Computed values

formula	symmetry	case	theory	result
Sr2Ca2Au	C2/m	-	vdW-DF-C09	density of states within about 0.4 eV of the Fermi energy 0.926 states/eV per atom
Zn2PBr	P-4m2	neutral P-on-Zn antisite, 32-atom cell, from the pure elements	MACE-MPA-0 (machine-learned potential)	defect formation energy 1.37 eV